First-principles data

Crystal, System, Theory, Remark, Stable charge state at the a-La2O3 VBM [e], Stable charge state at the CBM of amorphous La2O3 [e]
"near-interface O vacancy with added NH, for a-La2O3 on a-SiO2", "within non-crystalline La2O3, 1.8 Å from interface no. 1", HISS, one site in one model; shallow levels aren't counted; the passivant doesn't stay bonded at the defect; includes a wider rearrangement of the stack; a more oxidized form may be more stable; its depth differs with its charge, 6, -2
near-interface oxygen vacancy in a-La2O3/a-HfO2, "5.7 Å from interface 1 in a-La2O3, coordinated by 4 La", HISS, one site in one model; shallow levels aren't counted; the defect moves or rebonds away from this site; includes a wider rearrangement of the stack; a charge that is stable in HSE06 wasn't tried in r2SCAN; a lower structure may be missing, 2, -2